Formula & Space group & Case & Theory & Remark & Result \\
\hline
Rh atom inserted into amorphous Al₃O₃N & - & net charge +1, Fermi energy at midgap, cell average over ground-state sites & DD-PBE0 on r2SCAN geometries & not checked against measurements; a learned potential made the glass & solution energy relative to an isolated Rh atom -2.29 eV \\
Ir & Fm3̄m, No. 225 & decohesion at a (111) layer of lithium atoms substituting for iridium, 3.91 Li atoms/nm² (1 per 4 primitive surface cells), charge-neutral supercell, cleaved between atomic layers 2.22 Å apart & r2SCAN meta-GGA & - & traction at a rigid opening displacement of 0.25 Å 34.5 GPa; traction at a rigid opening displacement of 0.45 Å 40.7 GPa; traction at a rigid opening displacement of 0.65 Å 38.4 GPa; traction at a rigid opening displacement of 0.9 Å 31.2 GPa; traction at a rigid opening displacement of 1.4 Å 16.4 GPa; traction at a rigid opening displacement of 2.2 Å 4.90 GPa \\
ZrF₄ adsorbed on the ZrAl₃(110) surface, D0₂₃ structure, Al-terminated & - & - & optB88-vdW//rev-vdW-DF2 & the same calculation in rev-vdW-DF2 missed its lab check & E_ad (negative = bound) -2.27 eV; formation energy relative to Zr(s), HF(g) and H₂(g) -8.98 eV \\
a-InGaZnO (In:Ga:Zn = 1:2:1) & - & Ga atom (bonded to 4 O at 1.82 to 1.87 Å) (the higher in coupling of 2 such), pristine, quenched model 7 & r2SCAN meta-GGA & such values missed their lab check; a learned potential made the glass & ⁷¹Ga C_Q 10.6 MHz; quadrupolar asymmetry parameter η_Q 0.53 \\
monoclinic HfO₂ & - & Mg at the Hf position adjacent to W at the Hf position, charge -2, spin 1, about C1 symmetry, nucleus: Hf with 7 O at 2.04 to 2.25 Å, 3.42 Å from the atom with the most spin & r2SCAN on HSE06 geometries & hardly checked against measurements for such a metal; the isotropic part lacks core polarization & ¹⁷⁷Hf isotropic hyperfine parameter a_iso 7.72 MHz; axial part (A∥ − A_iso)/2 of the ¹⁷⁷Hf hyperfine tensor 0.21 MHz \\
theta-TaN(0001) terminated by Ta & - & ordered monolayer of the thiol C12H26S (R-SH → RS* + ½ H2, R = dodecyl), 3.84 × 10¹⁴ molecules/cm², 2 per cell & optB88-vdW on rev-vdW-DF2 geometries & not checked against measurements; noisy by about 0.05 eV & substrate workfunction (WF) before SAM deposition 5.26 eV \\
individual Mg atom on an uncovered InAs(110) substrate & - & - & transition-state theory on PBEsol with r2SCAN+rVV10's prefactor & the same calculation in r2SCAN+rVV10 missed its lab check on barriers; the adatom is metastable, as it's lower once it enters or rearranges the surface & Γ_hop per path in the second easiest direction at 25 °C 7.7e-06 s⁻¹; Γ_hop per path in the second easiest direction at 100 °C 0.033 s⁻¹; Γ_hop per path in the second easiest direction at 250 °C 450 s⁻¹; Γ_hop per path in the second easiest direction at 400 °C 90000 s⁻¹ \\
reactant complex of the gas-phase abstraction Si(CH3)3(N(CH3)2) + Br → Si(CH2)(CH3)2(N(CH3)2) + HBr & - & spin multiplicity 2 & r2SCAN-D4//ωB97X-D3(BJ) & not checked against measurements & ΔH_298 with respect to the isolated reactants -92.5 kJ mol⁻¹ \\
aqueous AlCl₂(H₂O)-OAl(OH)₂(H₂O) + H₃PO₄ reaction (Al–O cleavage, Al₂O₃ cluster model) & - & plus 3 explicit H2O, etchant conc. 1 M, route beginning with attachment of the incoming group to the metal & PBE0-D3(BJ)/SMD//B3LYP-D4 & this method missed its lab check; the metal has fewer neighbors than in many solids, so may react far more easily than its film; the metal may hold too few waters; ωB97M-V's barriers on metals are below measured ones; forms with a further bridge, which can be much lower, were left out & maximum Gibbs energy rise from the reactants or any minimum to a later transition state at 25 °C 36.0 kJ mol⁻¹; log10 of the per-bond transition state theory rate in s⁻¹ at 25 °C in 1 M etchant 6.5 \\
orthorhombic Hf₀.₅Zr₀.₅O₂ thin film between (111)-oriented TiN electrodes, with 5.6 additional oxygen atoms per square nanometer & - & O atom (bonded to 1 Hf at 2.07 Å and 3 Ti at 2.09 to 2.34 Å; 2.9 Å from the defect's centre; 1.3 Å outside the electrode's outer plane that the polarization points towards) at Cl on N's site (0.9 Å into the electrode from the electrode's outer plane that the polarization points towards) in a stack & r2SCAN ΔSCF & atoms' shifts narrowly missed their lab check; one small model of the interface; the oxide has a head-to-head domain wall; the oxide's binding energies are probably too high & O 1s BE (vs. E_F, calibrated to one measured line) 531.39 eV \\
pyridine adsorbed on bare rutile GeO2(110) & - & molecular adsorption, coverage 0.93 nm⁻² & r2SCAN+rVV10 & - & net Bader charge of the adsorbate 0.20 e; vacuum level shift ΔE_vac due to adsorption -1.85 eV \\
rock-salt MgO & - & N at the O position adjacent to an interstitial H atom, charge +1, spin 1/2, about Cs symmetry, nucleus: H with 1 N at 1.02 Å and 3 Mg at 1.89 to 1.94 Å, part of the defect, 1.02 Å from the atom with the most spin & HSE06 hybrid DFT & - & ¹H Fermi contact coupling -44.3 MHz; ¹H anisotropic hyperfine constant b (A∥ = a + 2b) 24.2 MHz; atomic spin population (Voronoi partitioning) 0.045 electrons; s contribution to the site's PAW-sphere spin magnetisation -0.011 electrons; atomic p spin population ρ_p (PAW sphere) 0.007 electrons \\